Simulation summary

Task: estimate the HSE06-D3(BJ)//r²SCAN+rVV10 result for the reaction [C4H10O3Si]H* + HfCl4 → [C4H10O3Si]HfCl3* + HCl at a full inhibitor layer of butyltrihydroxysilane (bound by Si(nBu)(OH)3 + NH2* → SiC4H11O3* + NH3; 3.4 per nm²) on amorphous Si3N4 film surface with NH2 and NH site densities of 4.3 and 4.3 nm⁻², respectively (surface cell area 1.16 nm²) (remark: not checked against measurements; from a constrained structure, not a true saddle; its edge-sharing tetrahedra may be unusually reactive; one patch of a glass that a learned potential made; the slab has a lower form; the top may be a constrained point on the way into the layer).
Answer: E_TS relative to the separated reactants -0.60 eV

Q: What does RPBE//r²SCAN+rVV10 give for the reaction Co(C2H5)* + Cl* → Co vacancy + CoCl(C2H5)(g) at a top Co atom (originally bonded to 5 Cl) on (10-14) facet of CoCl2 (1.49 nm² supercell) (remark: not checked against measurements; another spin state is close in energy; its electronic state is in doubt)?
A: The energy required for desorption of the etch product is 0.99 eV.

Task: estimate the PBEsol result for the (100) face of tungsten.
Answer: vacuum work function 4.42 eV

Q: What does ωB97M-V//ωB97X-D3(BJ) give for gaseous SiH2Br (name: bromosilyl radical) (remark: not checked against measurements)?
A: The vertical ionization potential is 8.60 eV, the EA (vertical) is 1.31 eV, the adiabatic electron affinity is 2.07 eV and the vertical detachment energy of the anion is 2.69 eV.

Task: estimate the HSE06 on r²SCAN+rVV10 geometries result for a free-standing (010) film of 4 cation layers cut from non-polar orthorhombic (Pbcn) HfO2 (indexed on a 4.9 × 5.7 × 5.2 Å cell, bare) (remark: not checked against measurements; the k-mesh can miss a band edge).
Answer: IP (average of both sides) 8.03 eV, χ (mean of both faces) 2.29 eV and computed energy band gap (counting any surface states) 5.75 eV

Q: What does rev-vdW-DF2//r²SCAN+rVV10 give for initially bare Al(110), after adsorbing 1.1 H per nm² (0.90 nm² cell) (remark: r2SCAN+rVV10 missed its lab check on level shifts)?
A: The electron work function is 4.46 eV and the change in surface work function compared with the surface before modification is 0.20 eV.

Task: estimate the r²SCAN + T-matrix result for La on Ga's site in wurtzite GaN (P63mc) (neutral) (remark: not checked against measurements).
Answer: phonon-scattering resonance frequency f_res 2.5 THz

Q: What does rev-vdW-DF2 give for CH3Cl adsorbed on the Rh (111) facet (remark: this method missed its lab check)?
A: The chemisorption or physisorption energy (negative if bound) is -0.60 eV and the formation energy referenced to gas-phase CH4, HCl and H2 is 0.25 eV.

Task: estimate the PBE0-D3(BJ)//ωB97X-D3(BJ) result for gaseous Fe(chd)(CO)2 (name: dicarbonyl(1,3-cyclohexadiene)iron) (remark: not checked against measurements; the double hybrid and the other functionals disagree; a ground state's spin is unsure).
Answer: vertical ionization potential 7.24 eV and adiabatic electron affinity 1.74 eV

Task: estimate the PBE0-D3(BJ) result for gaseous SbF.
Answer: dipole moment 2.29 D, E(HOMO) -6.44 eV, computed HOMO–LUMO gap 3.58 eV, E_ZPE 3.7 kJ/mol, entropy at 298 K and standard pressure 240 J/(mol K) and strongest IR band position (harmonic) 612 cm⁻¹

Q: What does scalar-relativistic Hartree-Fock give for an isolated pair of neutral Na and Ni atoms (lowest electronic state found, relative to the separate atoms) (remark: not checked against measurements)?
A: The interaction energy ΔE_int at 0.15 Å is 10419.7 eV, the interaction energy ΔE_int at 0.2 Å is 5932.8 eV, the interaction energy ΔE_int at 0.25 Å is 3755.6 eV, the interaction energy ΔE_int at 0.3 Å is 2514.3 eV, the interaction energy ΔE_int at 0.35 Å is 1686.0 eV and the interaction energy ΔE_int at 0.4 Å is 1161.5 eV.

Q: What does binary-encounter-Bethe (BEB) theory on Hartree-Fock orbitals with an ωB97M-V threshold give for gaseous SiH(NMe2) (name: (dimethylamido)hydridosilicon) (remark: not checked against measurements)?
A: The total electron impact ionisation cross-section at 70 eV is 11.6 Å², the total electron impact ionisation cross-section at 100 eV is 11.0 Å², the total electron impact ionisation cross-section at 200 eV is 8.52 Å², the total electron impact ionisation cross-section at 500 eV is 4.90 Å² and the total electron impact ionisation cross-section at 1000 eV is 2.94 Å².

Task: estimate the r2SCAN result for an O atom (bonded to 3 Ga; to 4 Ga without the defect; 3.12 Å from the defect) at an O vacancy (charge +2; the missing O was bonded to 1 In and 3 Ga; nearest metals In at 2.0 Å, Ga at 2.2 Å, Ga at 2.4 Å, Ga at 2.8 Å and Ga at 3.3 Å) in amorphous In-Ga oxide (In:Ga = 1:5) (remark: not checked against measurements; a learned potential made the glass; includes a lasting rearrangement of the glass; without the cell's charged background, about 0.2 eV higher per unit of positive charge; with the core hole its sign may differ).
Answer: O 1s XPS binding energy shift (initial-state approximation) referenced to the mean of all O sites in the defect-free film 0.45 eV and O 1s BE shift (initial state only, same atom, defective minus pristine) -0.21 eV

Task: estimate the transition-state theory with Eckart tunneling on PW6B95-D3(BJ)//ωB97X-D3(BJ) result for the protolytic elimination of HF from RhF6 + HI to form RhF5I in the gas phase (remark: the same calculation in ωB97M-V missed its lab check on rates; in ωB97M-V at 300 °C it's limited by collisions, so only an upper bound; needs a change of spin, so may be far slower; overstated, as the saddle lies below the reactants; a path in another spin may be far faster).
Answer: log₁₀(k_∞/cm³ molecule⁻¹ s⁻¹) at 100 °C for the quartet pathway -9.6, log₁₀(k_∞/cm³ molecule⁻¹ s⁻¹) at 200 °C for the quartet pathway -9.6, log₁₀(k_∞/cm³ molecule⁻¹ s⁻¹) at 300 °C for the quartet pathway -9.5 and log₁₀(k_∞/cm³ molecule⁻¹ s⁻¹) at 400 °C for the quartet pathway -9.5

Task: estimate the DD-RSH-CAM result for substitutional carbon on the hafnium site in HZO (HfZrO4) (P21, #4) (alloy with ordered site occupancies).
Answer: d_NN(C–O) at q = +4 1.26 angstrom, off-center displacement of C (charge state +4) 1.33 angstrom, d_NN(C–O) at q = +3 1.26 angstrom, off-center displacement of C (charge state +3) 1.30 angstrom, d_NN(C–O) at q = +2 1.26 angstrom and off-center displacement of C (charge state +2) 1.31 angstrom

Task: estimate the PBE0-D3(BJ) on r²SCAN+rVV10 geometries result for the reaction Si-C + HCl → Si-Cl + H-C of one molecule with one Si-C bond in hydrogenated amorphous silicon carbonitride (a-SiCN:H, 39 at.% H, Si36N22C28H54 cell) (one bond chosen as representative, 1.87 Å long, coordination 1 N + 3 C at the attacked Si and 2 H + 2 Si at the leaving C, angles to the bond at that C 105°, 113°, 117°) (remark: not checked against measurements; the glass is a bond-switching model).
Answer: initial-state energy (molecule next to the bond) referenced to the free gas and the bare glass -0.37 eV